Calculated properties

We ran DFT (r2SCAN) on Cu3O5B (space group P2_1/c, no. 14) and found that its avg. Bader charge (Cu) is 1.27 e, its avg. Bader charge (B) is 2.41 e and its avg. Bader charge (O) is -1.24 e.
We ran r2SCAN+rVV10 on BiY4Sb2As (space group P2/m, no. 10) and found that its absorptive part of the interband relative permittivity at 0.5 eV is 4.9, its absorptive part of the interband relative permittivity at 0.75 eV is 1.4, its absorptive part of the interband relative permittivity at 1 eV is 7.9, its absorptive part of the interband relative permittivity at 1.25 eV is 15, its absorptive part of the interband relative permittivity at 1.5 eV is 13 and its absorptive part of the interband relative permittivity at 2 eV is 11.
We ran r2SCAN+rVV10 on C24H20CdN10O6 (space group P-1, no. 2) and found that its number of 2p electrons per nitrogen atom in filled states is 3.0, its centroid of the occupied N 2p PDOS (E_VBM = 0) is -4.60 eV, its number of 1s electrons per hydrogen atom in filled states is 0.6 and its centroid of the occupied H 1s PDOS (E_VBM = 0) is -6.63 eV.
When Ir4Co5 (space group I4/mmm, no. 139) is calculated with DFT (r2SCAN), the average interband ε₂ between 800 and 2500 nm is 65.
We ran DFT (r2SCAN) on ZrPd2Au (space group Pmmn) and found that its density of states at the Fermi level with spin-orbit coupling is 0.40 per eV per atom.
When Pd2Bi (space group Cmcm) is calculated with DFT (r2SCAN), the free-carrier plasma energy without interband screening is 5.03 eV, the lowest bare plasma energy over all polarisations is 4.23 eV, the lowest plasmon excitation energy is 13.01 eV, the −ε′/ε″ (633 nm) is 0.16, the total solar absorptance of an opaque surface is 36 % and the T_lum (film thickness 10 nm) is 19 %.
We ran r2SCAN+rVV10 on CsErTa6Br18 (space group P-31c) and found that its avg. Bader charge (Cs) is 0.89 e, its avg. Bader charge (Er) is 2.04 e, its avg. Bader charge (Ta) is 1.27 e and its avg. Bader charge (Br) is -0.59 e.
When AgCo2Y2 (space group Cmmm, no. 65) is calculated with DFT (r2SCAN), the C11 is 132 GPa, the C12 is 49.2 GPa, the C13 is 52.8 GPa, the C22 is 125 GPa, the C23 is 48.6 GPa and the C33 is 117 GPa.